{"formula": "RhIrP6", "sg": "C2/m", "xc": "r²SCAN", "elastic constant (C11) [GPa]": 326, "elastic constant (C12) [GPa]": 91.0, "elastic constant (C13) [GPa]": 95.4, "elastic constant (C22) [GPa]": 333, "elastic constant (C23) [GPa]": 93.2, "elastic constant (C33) [GPa]": 333}
{"formula": "AlSn4", "sg": "P2/c", "xc": "r²SCAN", "states at the Fermi level per eV per atom of its element (Al 3p)": 0.18, "states at the Fermi level per eV per atom of its element (Sn 5s)": 0.082, "states at the Fermi level per eV per atom of its element (Sn 5p)": 0.41}
{"formula": "BaSmCuTeSe2", "sg": "Cmcm", "xc": "r2SCAN+rVV10", "volume [Å³/atom]": 28.8}
{"formula": "CsBaVS4", "sg": "P21/m", "xc": "r2SCAN+rVV10", "field gradient Vzz (Cs) [×10²¹ V/m²]": 3.43, "field gradient's asymmetry (Cs)": 0.60, "quadrupole coupling size (Cs) [MHz]": 0.284, "highest NQR line (Cs) [MHz]": 0.059, "field gradient Vzz (Ba) [×10²¹ V/m²]": 6.96, "field gradient's asymmetry (Ba)": 0.97}
{"formula": "Cs2UBr5Cl", "sg": "I4mm", "xc": "r2SCAN+U", "mean Bader basin volume (Cs) [Å³]": 40.9, "mean Bader basin volume (U) [Å³]": 19.7, "mean Bader basin volume (Br) [Å³]": 41.4, "mean Bader basin volume (Cl) [Å³]": 36.6}
{"formula": "VIr2Pt", "sg": "Ama2", "xc": "r²SCAN", "interband ε2 (3 eV)": 30, "interband ε2 (5 eV)": 8.9}
{"formula": "SmYNCl3", "sg": "C2/m", "xc": "r²SCAN", "electron density of states mass [m_e]": 1.8, "effective density of conduction states at 300 K [per cm³]": 6.1e+19, "distance to the next conduction band [eV]": 1.36, "hole mass [m_e]": 2.3, "hole density of states mass [m_e]": 7.5, "effective density of valence states at 300 K [per cm³]": 5.2e+20}
{"formula": "Sc2RuGaC", "sg": "P4/mmm", "xc": "r²SCAN", "elastic constant (C11) [GPa]": 259, "elastic constant (C12) [GPa]": 32.6, "elastic constant (C13) [GPa]": 76.9, "elastic constant (C33) [GPa]": 420, "elastic constant (C44) [GPa]": 61.5, "elastic constant (C66) [GPa]": 43.9}
{"formula": "Sc2CuZn2", "sg": "C2/m", "xc": "r²SCAN", "width of hyperbolic range [eV]": 0.00, "mean interband ε2 from 800 to 2500 nm": 44}
{"formula": "BaRhGa2", "sg": "Pmmn", "xc": "r²SCAN", "states at the Fermi level per eV per atom of its element (Ba 5d)": 0.73, "states at the Fermi level per eV per atom of its element (Rh 4d)": 0.55, "states at the Fermi level per eV per atom of its element (Ga 4s)": 0.048, "states at the Fermi level per eV per atom of its element (Ga 4p)": 0.48}
{"formula": "LaAl", "sg": "Pbcm", "xc": "r²SCAN", "permittivity at 633 nm (ε1)": -3.7, "permittivity at 633 nm (ε2)": 27}
{"formula": "Mg2BrCl3", "sg": "R-3m", "xc": "r2SCAN+rVV10", "electrons per atom (filled shells, Br 4p)": 5.7, "band centre from the valence band top (filled shells, Br 4p) [eV]": -0.98, "electrons per atom (filled shells, Cl 3p)": 5.7, "band centre from the valence band top (filled shells, Cl 3p) [eV]": -1.78}
{"formula": "Dy3NiGaSe7", "sg": "P63", "xc": "r2SCAN shifted to the HSE06 gap", "remark": "4f levels left out", "computed onset above band gap [eV]": 0.11, "onset of direct absorption at 10 per μm [eV]": 2.42, "direct absorption at 589 nm [per μm]": 0.00, "efficiency of an ideal solar cell 0.5 μm thick by direct absorption [%]": 15.3}
{"formula": "Sr2Ir5Si4", "sg": "Fmmm", "xc": "r²SCAN", "elastic constant (C11) [GPa]": 322, "elastic constant (C12) [GPa]": 62.2, "elastic constant (C13) [GPa]": 130, "elastic constant (C22) [GPa]": 207, "elastic constant (C23) [GPa]": 108, "elastic constant (C33) [GPa]": 218}
{"formula": "CaTiIr2Ge", "sg": "I-4m2", "xc": "r²SCAN", "states at Fermi level with spin-orbit coupling [per eV per atom]": 0.56}
{"formula": "V2FeGa", "sg": "Ama2", "xc": "r²SCAN", "site moments (Fe) [μB]": 2.14}